Q: What does r2SCAN+rVV10 give for cubic AuBiSr2 (Fm-3m, no. 225)?
A: The ratio of bulk modulus to shear modulus is 1.73, the longitudinal sound velocity is 3.04 km/s, the transverse sound velocity is 1.74 km/s, the v_m is 1.93 km/s, the Debye temperature T_D is 183 K and the glass limit of κ_lat is 0.37 W/(m·K).

Q: What does r2SCAN give for hexagonal CuSb2Ti6 (P-62m, no. 189)?
A: The average QTAIM atomic volume of Ti is 13.0 Å3, the average QTAIM atomic volume of Cu is 21.6 Å3 and the average QTAIM atomic volume of Sb is 29.7 Å3.

Q: What does r2SCAN+U give for double perovskite CoMnO6Sm2?
A: The site-projected moment m(Co), neglecting 4f moments is 2.53 Bohr magnetons and the site-projected moment m(Mn), neglecting 4f moments is 2.75 Bohr magnetons.

Task: estimate the r2SCAN+rVV10 result for tetragonal AuBi2Pr (P4/nmm, no. 129).
Answer: shear modulus 23.9 GPa, tensile modulus 64.2 GPa, lateral contraction ratio ν 0.35, crystallographic density D_x 11.6 g/cm3, K 69.4 GPa and A^U 0.62